First-principles data

We ran LDA on the ScTiNi (10$\bar{1}$0) surface (P$\bar{6}$2m) (d$_{slab}$ = 14.5 Å) (remark: doubtful: it includes the strain energy of another functional's geometry) and found that its E$_{surf}$ is 2.30 J/m².
We ran HSE06 on the PbTe$_2$ (001) surface (Pa$\bar{3}$) (d$_{slab}$ = 11.4 Å) (remark: doubtful: it includes the strain energy of another functional's geometry) and found that its E$_{surf}$ is 0.15 J/m².
We ran PBEsol on the Ag$_2$Cu$_2$In (11$\bar{2}$0) surface (R$\bar{3}$m) (d$_{slab}$ = 10.1 Å) and found that its E$_{surf}$ is 0.70 J/m².
We ran PET-OMat-S (machine-learned potential) on the YSc$_2$Al$_6$ (10$\bar{1}$0) surface (P6/mmm) (d$_{slab}$ = 13.4 Å) and found that its E$_{surf}$ is 1.14 J/m².
When the V$_5$CoPt$_4$ (110) surface (P4/mmm) (d$_{slab}$ = 7.5 Å) is calculated with HSE06 (remark: doubtful: it includes the strain energy of another functional's geometry), the E$_{surf}$ is 2.89 J/m².
When the Fe$_3$Pt$_4$Ni$_2$ (100) surface (C2/m) (d$_{slab}$ = 7.8 Å) is calculated with r2SCAN, the E$_{surf}$ is 2.14 J/m².
When the Zr$_3$Ti$_2$Zn (110) surface (P4/mmm) (d$_{slab}$ = 8.6 Å) is calculated with PBEsol, the E$_{surf}$ is 1.67 J/m².
We ran r2SCAN on the Cu$_8$Al$_3$ (100) surface (C2/m) (d$_{slab}$ = 4.0 Å) and found that its E$_{surf}$ is 1.88 J/m².